Crystal	Case	Theory	Remark	Result
Si2N2O (amorphous)	reaction Si-N + NH3 → Si-NH2 + H-N of one molecule with one Si-N bond, one bond chosen as representative, 1.75 Å long, coordination 4 N at the attacked Si and 3 Si at the leaving N, angles to the bond at that N 90° and 151°	r2SCAN+rVV10	a learned potential made the glass; other bonds change too; the highest of 2 saddles; leaves out any barrier to the bond's final parting	zero-point correction to the transition-state energy (relative to the free gas and the empty glass) 0.02 eV
a-SiOₓ (x = 1.5, Si44O66 model)	reaction Si-Si + NH3 → Si-NH2 + H-Si of one molecule with one Si-Si bond, attack on Si bonded to 3 O and 1 Si at one representative 2.33 Å bond, displacing Si bonded to 1 O and 3 Si at 104°, 108° and 114° to the breaking bond	r2SCAN+rVV10	the glass is a bond-switching model; other bonds change too; the highest of 2 saddles	zero-point correction to the transition-state energy (relative to the free gas and the empty glass) -0.04 eV
OH-terminated SiO2(101) (α-cristobalite, single silanols, 4.9 OH nm⁻²)	etch step (*NH)(*O)2SiF + HF(g) + NH3(g) → (*NH)(*O)SiF2 + *OH + NH3(g) (HF breaking the Si-O back bond, with NH3 as the proton's relay; NH in place of one of the site's O neighbours), cell area 1.63 nm²	r2SCAN+rVV10	the saddle may be that of another motion	zero-point correction to the transition-state energy (relative to the separated reactants) 0.17 eV
amorphous SiOCN network in which 11% of the atoms are hydrogen (simulation cell Si40O40N18C10H14)	reaction Si-N + H2O → Si-OH + H-N of one molecule with one Si-N bond, one reaction site chosen for its low-lying saddle point, scissile bond 1.68 Å, target Si with a first shell of 3 O and 1 N, leaving N with 1 H and 2 Si at 118° and 125° to the scissile bond	r2SCAN+rVV10	the glass is a bond-switching model; the attacked bond doesn't fully break	zero-point correction to the transition-state energy (relative to the free gas and the empty glass) 0.02 eV; zero-point correction to the reaction energy (from the free gas and the empty glass) 0.18 eV
B- and P-doped silica glass with B:P:Si = 3:2:14 (simulated as Si28B6P4O75)	reaction P-O + H2 → P-H + H-O of one molecule with one P-O bond, at one 1.58 Å bond of the attacked PO4 unit, selected for low transition-state energy, the leaving O bridging 1 P and 1 Si at an angle of 122°	r2SCAN+rVV10	the glass is a bond-switching model; the highest of 3 saddles; the H passes by way of another atom; a higher saddle may lie on the way	zero-point correction to the transition-state energy (relative to the free gas and the empty glass) 0.17 eV
SrTiO3 (amorphous)	reaction Ti-O + H2O → Ti-OH + H-O of one molecule with one Ti-O bond, Ti–O scission at a site chosen as representative, 1.78 Å bond, target Ti bound to 4 O, leaving-group O shared by 1 Ti and 3 Sr at 99°, 108° and 133° to the cleaved bond	r2SCAN+rVV10	a learned potential made the glass; other bonds change too; the attacked bond doesn't fully break	zero-point correction to the transition-state energy (relative to the free gas and the empty glass) 0.04 eV; zero-point correction to the reaction energy (from the free gas and the empty glass) 0.08 eV
hydrogenated amorphous SiCN with 39 atomic percent hydrogen (simulated as Si36N22C28H54)	reaction Si-N + NH3 → Si-NH2 + H-N of one molecule with one Si-N bond, a single 1.72 Å bond taken as typical, Si under attack has 2 Si–N and 2 Si–C bonds, leaving N bridges 3 Si with angles of 113° and 121° to the attacked bond	r2SCAN+rVV10	the glass is a bond-switching model; the attacked bond doesn't fully break; a higher saddle may lie on the way	zero-point correction to the transition-state energy (relative to the free gas and the empty glass) -0.02 eV
LaAlO3 (amorphous)	reaction La-O + NH3 → La-NH2 + H-O of one molecule with one La-O bond, site: one bond selected for low TS energy, length: 2.79 Å, attacked La neighbours: 6 O, leaving O neighbours: 4 La, angles to the bond at O: 87°, 127°, 130°	r2SCAN+rVV10	a learned potential made the glass; other bonds change too; the attacked bond doesn't fully break	zero-point correction to the transition-state energy (relative to the free gas and the empty glass) 0.01 eV; zero-point correction to the reaction energy (from the free gas and the empty glass) 0.10 eV
adsorbate-free β-Ga2O3(010)	ligand transfer O* + MoF6 → O-MoF5* + F*, which hands F to a top Ga atom (originally bonded to 3 O), 1.37 nm² supercell	r2SCAN+rVV10	the surface is metastable, as it has a lower form	zero-point correction to the transition-state energy (relative to the separated reactants) 0.05 eV; zero-point correction to the reaction energy (from the separated reactants to the product) 0.04 eV
amorphous SiOₓ with x = 1.75 (modelled as Si40O70)	reaction Si-Si + HF → Si-F + H-Si of one molecule with one Si-Si bond, at one 2.32 Å bond picked as typical, with the attacked Si bonded to 3 O and 1 Si, and the leaving Si to 2 O and 2 Si at angles of 106°, 106° and 117° to the bond	r2SCAN+rVV10	the glass is a bond-switching model; other bonds change too	zero-point correction to the transition-state energy (relative to the free gas and the empty glass) -0.03 eV
organosilicate glass (SiCOH) with two methyl groups to three Si (modelled as Si27C18O45H54)	reaction Si-O + NH3 → Si-NH2 + H-O of one molecule with one Si-O bond, at one 1.63 Å bond picked as typical, with the attacked Si bonded to 3 O and 1 C, and the leaving O to 2 Si at an angle of 148° to the bond	r2SCAN+rVV10	the glass is a bond-switching model; rough, as the saddle's unstable mode wasn't resolved	zero-point correction to the transition-state energy (relative to the free gas and the empty glass) 0.06 eV
Hf2Si2O5N2 (amorphous)	reaction Hf-O + H2O → Hf-OH + H-O of one molecule with one Hf-O bond, one bond selected for low E_TS, r = 2.21 Å, CN(attacked Hf) = 6 O, CN(leaving O) = 3 Hf, θ(Hf–O–Hf) = 99° and 137° relative to the bond	r2SCAN+rVV10	a learned potential made the glass; other bonds change too; the attacked bond doesn't fully break	zero-point correction to the transition-state energy (relative to the free gas and the empty glass) -0.01 eV; zero-point correction to the reaction energy (from the free gas and the empty glass) 0.11 eV